Calculated properties

According to mBEEF, ordered Hf₀.₅Ti₀.₅PdW in Imm2, #44 (+1.5% [010] uniaxial strain) has an electronic density of states near the Fermi level (within about 0.2 eV) of 1.009 states/eV per atom, a strain energy per atom of 3.324 meV/atom and a uniaxial stress σ (positive in tension) of 3.854 GPa. At the GAM level, Cu2GeSe2Te in Imm2 shows an electronic density of states near the Fermi level (within about 0.2 eV) of 0.071 states/eV per atom. At the r2SCAN meta-GGA level, ordered Sn₀.₃₇₅Ge₀.₆₂₅ in P4̄m2, #115 (-1.5% (110) biaxial strain) shows an electronic density of states near the Fermi level (within about 0.2 eV) of 0.027 states/eV per atom, a strain energy per atom of 4.024 meV/atom and a mean in-plane normal stress in the tension-positive convention of -1.614 GPa. At the WC level, Ru₄CrTa₃ in Im3̄m, #229 shows an electronic density of states near the Fermi level (within about 0.2 eV) of 0.723 states/eV per atom, a spin polarization near the Fermi level of 44.02 % and a maximum spin magnetic moment on a single atom of 2.870 μ_B. According to DFT (PBEsol), AlTaZrC in P6₃mc, #186 (in the TiTaAlC lattice) has an electronic density of states near the Fermi level (within about 0.2 eV) of 0.287 states/eV per atom. According to GAM, gray As in R3̄m, #166 (-3% [112̄0] uniaxial strain) has an electronic density of states near the Fermi level (within about 0.2 eV) of 0.114 states/eV per atom. According to rSCAN, AlAuTa₂ in P4/mmm, #123 has an electronic density of states near the Fermi level (within about 0.2 eV) of 0.510 states/eV per atom and a mean carrier speed at the Fermi energy of 4.201 10⁵ m/s. According to WC, Pd₂LaB₂C in I4/mmm, #139 has an electronic density of states near the Fermi level (within about 0.2 eV) of 0.367 states/eV per atom. According to HSE06 hybrid DFT, In₂Zn in Cmmm, #65 (remark: doubtful: the k-mesh, or the interpolation on it, may be too coarse) has an electronic density of states near the Fermi level (within about 0.2 eV) of 0.414 states/eV per atom. According to DFT (PBEsol), NbVC in R3m, #160 has an electronic density of states near the Fermi level (within about 0.2 eV) of 0.843 states/eV per atom, a mean carrier speed at the Fermi energy of 2.743 10⁵ m/s, a ħω_p (directional average) of 3.864 eV, a Drude ħω_p (ab-plane component) of 3.748 eV, a Drude plasma energy ħω_p along the c axis of 4.086 eV and a mean ρ_0 × λ over crystal directions of 9.980 10⁻¹⁶ Ω m². At the r2SCAN meta-GGA level, SnAuCu in I4/mmm, #139 (+1.5% (001) biaxial strain) shows an electronic density of states near the Fermi level (within about 0.2 eV) of 0.293 states/eV per atom and a mean in-plane normal stress in the tension-positive convention of 1.357 GPa. According to mBEEF, Mg₃La in P6₃/mmc, #194 has an electronic density of states near the Fermi level (within about 0.2 eV) of 0.935 states/eV per atom.